{"compound": "gas-phase dissociative electron attachment e⁻ + tBuNHNH2 → (CH3)3CNNH2⁻ + H", "system": "parent molecule: tert-butylhydrazine", "method": "ωB97M-V//ωB97X-D3(BJ)", "remark": "not checked against measurements", "thermochemical threshold energy at 0 K [eV]": 3.35}
{"compound": "the gas-phase dissociative electron attachment e⁻ + Se(SH)2 → Se(SH) + SH⁻", "method": "CCSD(T)//ωB97X-D3(BJ)", "remark": "not checked against measurements", "thermochemical threshold energy at 0 K [eV]": -0.13}
{"compound": "the gas-phase dissociative electron attachment e⁻ + SiMe(OEt)2 → SiMe(OEt) + OEt⁻", "method": "CCSD(T)//ωB97X-D3(BJ)", "remark": "not checked against measurements", "thermochemical threshold energy at 0 K [eV]": 1.69}
{"compound": "gas-phase dissociative electron attachment e⁻ + TiCp(NH2)3 → TiCp(NH2)2⁻ + NH2", "method": "PBE0-D3(BJ)//ωB97X-D3(BJ)", "remark": "not checked against measurements", "thermochemical threshold energy at 0 K [eV]": 3.08}
{"compound": "gas-phase dissociative electron attachment e⁻ + GeH3(OtBu) → GeH3⁻ + OtBu", "method": "ωB97M-V//ωB97X-D3(BJ)", "remark": "not checked against measurements", "thermochemical threshold energy at 0 K [eV]": 2.06}
{"compound": "gas-phase ion-pair formation e⁻ + Ru(CO)3(thf) → Ru(CO)2(thf)⁻ + CO⁺ + e⁻", "system": "thf: tetrahydrofuran", "method": "PBE0-D3(BJ)//ωB97X-D3(BJ)", "remark": "not checked against measurements", "thermochemical threshold energy at 0 K [eV]": 15.12}
{"compound": "gas-phase ion-pair formation e⁻ + RuMeCl → RuCl⁺ + CH3⁻ + e⁻", "method": "ωB97M-V//ωB97X-D3(BJ)", "remark": "not checked against measurements; a ground state's spin is unsure", "thermochemical threshold energy at 0 K [eV]": 10.31}
{"compound": "the gas-phase dissociative electron attachment e⁻ + SbOCl → SbO + Cl⁻", "method": "r2SCAN-D4//ωB97X-D3(BJ)", "remark": "not checked against measurements", "thermochemical threshold energy at 0 K [eV]": -0.08}
{"compound": "gas-phase CF3⁺ formation via e⁻ + Te(CF3)2 → Te(CF3) + CF3⁺ + 2e⁻", "method": "r2SCAN-D4//ωB97X-D3(BJ)", "remark": "not checked against measurements", "thermochemical threshold energy at 0 K [eV]": 11.16}
{"compound": "the gas-phase ion-pair formation e⁻ + AlMe(OtBu) → Al(OtBu)⁺ + CH3⁻ + e⁻", "method": "B2GP-PLYP-D3(BJ)//ωB97X-D3(BJ)", "remark": "not checked against measurements", "thermochemical threshold energy at 0 K [eV]": 9.77}
{"compound": "electron-attachment-induced fragmentation of vapor-phase SnCl2I into SnClI⁻ and neutral Cl", "method": "B2GP-PLYP-D3(BJ)//ωB97X-D3(BJ)", "remark": "not checked against measurements", "thermochemical threshold energy at 0 K [eV]": 0.18}
{"compound": "gas-phase ion-pair formation e⁻ + ZnEt(NCO) → ZnEt⁺ + NCO⁻ + e⁻", "method": "CCSD(T)//ωB97X-D3(BJ)", "remark": "not checked against measurements", "thermochemical threshold energy at 0 K [eV]": 8.10}
{"compound": "the gas-phase dissociative electron attachment e⁻ + InFCl2 → InFCl + Cl⁻", "method": "ωB97M-V//ωB97X-D3(BJ)", "remark": "not checked against measurements", "thermochemical threshold energy at 0 K [eV]": 0.07}
{"compound": "gas-phase dissociative electron attachment e⁻ + GeEt → Ge + C2H5⁻", "method": "ωB97M-V//ωB97X-D3(BJ)", "remark": "not checked against measurements; an atom's spin-orbit lowering may be too small", "thermochemical threshold energy at 0 K [eV]": 2.67}
{"compound": "the gas-phase dissociative electron attachment e⁻ + OtBu → Me2CO + CH3⁻", "system": "parent molecule: tert-butoxyl radical", "method": "ωB97M-V//ωB97X-D3(BJ)", "remark": "not checked against measurements", "thermochemical threshold energy at 0 K [eV]": 0.06}
{"compound": "gas-phase dissociative electron attachment e⁻ + Mo(NtBu)2H → Mo(NtBu)H⁻ + NtBu", "method": "ωB97M-V//ωB97X-D3(BJ)", "remark": "not checked against measurements; a ground state's spin is unsure", "thermochemical threshold energy at 0 K [eV]": 3.77}